Simulation summary

Task: estimate the r2SCAN result for Ga_i in amorphous Hf₄₁Si₁₁N₄₈ (relaxed from the largest voids, site-averaged) (remark: this method missed its lab check; a learned potential made the glass; single hops understate the barrier to diffusion).
Answer: barrier of the easiest single hop 1.07 eV and solution energy at the easiest hop's saddle (against bulk Ga) 2.03 eV

Task: estimate the r2SCAN result for an extra Sb atom in amorphous Ni55W45 (relaxed from the largest voids, mean over sites) (remark: this method missed its lab check; a learned potential made the glass; single hops understate the barrier to diffusion).
Answer: barrier of the easiest single hop 1.88 eV

Q: What does RPBE on r²SCAN geometries give for Y_i in amorphous Ti₄₂Si₈N₅₀ (relaxed from the largest voids, site-averaged) (remark: the same calculation in r2SCAN missed its lab check; a learned potential made the glass; a lower path may be missing; the glass settled further at some sites; single hops understate the barrier to diffusion)?
A: The barrier of the easiest single hop is 2.02 eV and the solution energy at the easiest hop's saddle (against bulk Y) is 0.78 eV.

Task: estimate the r2SCAN result for an extra Be atom in amorphous TiSi (relaxed from the largest voids, mean over sites) (remark: this method missed its lab check; a learned potential made the glass; some hops end in hardly any well; single hops understate the barrier to diffusion).
Answer: barrier of the easiest single hop 0.99 eV and solution energy at the easiest hop's saddle (against bulk Be) 0.97 eV

Task: estimate the PBEsol on r²SCAN geometries result for an extra V atom in amorphous TaC (relaxed from the largest voids, mean over sites) (remark: the same calculation in r2SCAN missed its lab check; a learned potential made the glass; the glass settled further at some sites; single hops understate the barrier to diffusion).
Answer: barrier of the easiest single hop 1.76 eV

Task: estimate the PBEsol on r²SCAN geometries result for La_i in amorphous Ru₅₀Zr₅₀ (relaxed from the largest voids, site-averaged) (remark: the same calculation in r2SCAN missed its lab check; a learned potential made the glass; single hops understate the barrier to diffusion).
Answer: barrier of the easiest single hop 1.41 eV

Task: estimate the RPBE on r²SCAN geometries result for Y_i in amorphous W₃₆Si₁₄N₅₀ (relaxed from the largest voids, site-averaged) (remark: the same calculation in r2SCAN missed its lab check; a learned potential made the glass; some hops don't start from their lowest state; single hops understate the barrier to diffusion).
Answer: barrier of the easiest single hop 1.56 eV

Q: What does r2SCAN give for Na_i in amorphous Ti₃₅Al₁₅N₅₀ (relaxed from the largest voids, site-averaged) (remark: this method missed its lab check; a learned potential made the glass; the glass settled further at some sites; single hops understate the barrier to diffusion)?
A: The barrier of the easiest single hop is 2.07 eV and the solution energy at the easiest hop's saddle (against bulk Na) is 2.50 eV.

Q: What does RPBE on r²SCAN geometries give for Zr_i in amorphous Ru₅₀Ti₅₀ (relaxed from the largest voids, site-averaged) (remark: the same calculation in r2SCAN missed its lab check; a learned potential made the glass; single hops understate the barrier to diffusion)?
A: The barrier of the easiest single hop is 1.19 eV.

Q: What does RPBE on r²SCAN geometries give for an extra Zn atom in amorphous Ta40W35Si25 (relaxed from the largest voids, mean over sites) (remark: the same calculation in r2SCAN missed its lab check; a learned potential made the glass; other atoms move most in some hops; some hops don't start from their lowest state; the glass settled further at some sites; single hops understate the barrier to diffusion)?
A: The barrier of the easiest single hop is 1.15 eV and the solution energy at the easiest hop's saddle (against bulk Zn) is 2.06 eV.

Task: estimate the RPBE on r²SCAN geometries result for an extra Au atom in amorphous Ta40W35Si25 (relaxed from the largest voids, mean over sites) (remark: the same calculation in r2SCAN missed its lab check; a learned potential made the glass; other atoms move most in some hops; the glass settled further at some sites; single hops understate the barrier to diffusion).
Answer: barrier of the easiest single hop 1.09 eV and solution energy at the easiest hop's saddle (against bulk Au) 2.31 eV

Q: What does r2SCAN give for Mg_i in amorphous Zr₄₁Si₁₁N₄₈ (relaxed from the largest voids, site-averaged) (remark: this method missed its lab check; a learned potential made the glass; other atoms move most in some hops; some hops don't start from their lowest state; the glass settled further at some sites; single hops understate the barrier to diffusion)?
A: The barrier of the easiest single hop is 1.09 eV and the solution energy at the easiest hop's saddle (against bulk Mg) is 1.30 eV.

Task: estimate the RPBE on r²SCAN geometries result for In_i in amorphous W₄N (relaxed from the largest voids, site-averaged) (remark: the same calculation in r2SCAN missed its lab check; a learned potential made the glass; a lower path may be missing; other atoms move most in some hops; single hops understate the barrier to diffusion).
Answer: barrier of the easiest single hop 2.57 eV

Q: What does RPBE on r²SCAN geometries give for Y_i in amorphous Cu₅₀Ta₅₀ (relaxed from the largest voids, site-averaged) (remark: the same calculation in r2SCAN missed its lab check; a learned potential made the glass; other atoms move most in some hops; single hops understate the barrier to diffusion)?
A: The barrier of the easiest single hop is 1.65 eV.

Q: What does r2SCAN give for In_i in amorphous Ru₇₂B₂₈ (relaxed from the largest voids, site-averaged) (remark: this method missed its lab check; a learned potential made the glass; other atoms move most in some hops; single hops understate the barrier to diffusion)?
A: The barrier of the easiest single hop is 2.06 eV.

Task: estimate the PBEsol on r²SCAN geometries result for an extra Li atom in amorphous Ru80P20 (relaxed from the largest voids, mean over sites) (remark: the same calculation in r2SCAN missed its lab check; a learned potential made the glass; single hops understate the barrier to diffusion).
Answer: barrier of the easiest single hop 1.35 eV

Q: What does RPBE on r²SCAN geometries give for Ge_i in amorphous NbN (relaxed from the largest voids, site-averaged) (remark: the same calculation in r2SCAN missed its lab check; a learned potential made the glass; the glass settled further at some sites; single hops understate the barrier to diffusion)?
A: The barrier of the easiest single hop is 1.81 eV and the solution energy at the easiest hop's saddle (against bulk Ge) is 3.14 eV.

Task: estimate the r2SCAN result for an extra Y atom in amorphous Ta40W35Si25 (relaxed from the largest voids, mean over sites) (remark: this method missed its lab check; a learned potential made the glass; some hops end in hardly any well; single hops understate the barrier to diffusion).
Answer: barrier of the easiest single hop 2.48 eV and solution energy at the easiest hop's saddle (against bulk Y) 5.16 eV

Q: What does RPBE on r²SCAN geometries give for an extra K atom in amorphous Ta50C25N25 (relaxed from the largest voids, mean over sites) (remark: the same calculation in r2SCAN missed its lab check; a learned potential made the glass; other atoms move most in some hops; single hops understate the barrier to diffusion)?
A: The barrier of the easiest single hop is 2.19 eV and the solution energy at the easiest hop's saddle (against bulk K) is 5.87 eV.

Task: estimate the r2SCAN result for Pt_i in amorphous W₃₉Si₂₃N₃₈ (relaxed from the largest voids, site-averaged) (remark: this method missed its lab check; a learned potential made the glass; single hops understate the barrier to diffusion).
Answer: barrier of the easiest single hop 1.65 eV and solution energy at the easiest hop's saddle (against bulk Pt) 1.81 eV

Q: What does RPBE on r²SCAN geometries give for Sn_i in amorphous Ni₅₀Zr₅₀ (relaxed from the largest voids, site-averaged) (remark: the same calculation in r2SCAN missed its lab check; a learned potential made the glass; some hops end in hardly any well; single hops understate the barrier to diffusion)?
A: The barrier of the easiest single hop is 0.96 eV.

Task: estimate the PBEsol on r²SCAN geometries result for Mg_i in amorphous Ti₃₅Al₁₅N₅₀ (relaxed from the largest voids, site-averaged) (remark: the same calculation in r2SCAN missed its lab check; a learned potential made the glass; single hops understate the barrier to diffusion).
Answer: barrier of the easiest single hop 1.48 eV

Q: What does r2SCAN give for an extra Ta atom in amorphous NbN (relaxed from the largest voids, mean over sites) (remark: this method missed its lab check; a learned potential made the glass; other atoms move most in some hops; the glass settled further at some sites; some hops don't start from their lowest state; single hops understate the barrier to diffusion)?
A: The barrier of the easiest single hop is 2.00 eV and the solution energy at the easiest hop's saddle (against bulk Ta) is 2.07 eV.

Task: estimate the PBEsol on r²SCAN geometries result for Hf_i in amorphous Ti₄₇N₃₃O₂₀ (relaxed from the largest voids, site-averaged) (remark: the same calculation in r2SCAN missed its lab check; a learned potential made the glass; single hops understate the barrier to diffusion).
Answer: barrier of the easiest single hop 1.64 eV and solution energy at the easiest hop's saddle (against bulk Hf) 0.61 eV